First-principles data

According to HSE06@PBE, the (010) surface of CaZrS3 (Pnma) (5.5 Å film) has a computed lowest direct bandgap of 2.936 eV.